First-principles data

Task: estimate the binary-encounter-Bethe (BEB) theory on G0W0 levels//ωB97X-D3(BJ) result for gaseous GaF2Br (name: bromodifluorogallium) (remark: not checked against measurements).
Answer: incident electron energy at maximum ionization cross section 92 eV

Task: estimate the HISS result for a complex of S at the O position and an O vacancy defect in beta-gallium oxide (first O site 3-coordinate by Ga, mean 1.91 Å, second O site 3-coordinate by Ga, mean 1.91 Å, spin-only moments 0 μB (charge +2) and 1 μB (charge +1), charge +2 in a higher-lying local minimum) (remark: one charge is never the lowest (negative U)).
Answer: mass-weighted displacement ΔQ between charge states +2 and +1 6.56 amu^½ Å and maximum atomic displacement between charge states +2 and +1 0.71 Å

Q: What does HSE06 on r2SCAN geometries give for P63mc 4H-SiC with 1.56% substitution of C by Bi (7.6×10²⁰ cm⁻³) (periodically repeated neutral dopants, h site coordinated by 4 Si, r2SCAN lattice constants of the pristine host, site symmetry 3m, no SOC) (remark: not checked against measurements; another form is close in energy, and other methods may prefer it)?
A: The host-core-aligned shift of the conduction band minimum (CBM) with doping is -0.101 eV, the Bloch character retained by the conduction band edge is 85 % and the Bi share of the CB edge is 2.1 %.

Task: estimate the PBE0-D3(BJ)/SMD//B3LYP-D4 result for Si-Ge bond breaking by HF(aq) in SiGe modeled as a Si(GeH<sub>3</sub>)(OH)<sub>2</sub>-GeH<sub>3</sub> cluster (2 additional explicit water molecules, 1 M etchant, associative mechanism) (remark: this method missed its lab check; the change with temperature is unreliable; ωB97M-V's barriers for Ge and SiGe are far above those from measured etch rates).
Answer: log10 of the Eyring rate constant per bond (s⁻¹) at 80 °C and 1 M etchant 1.2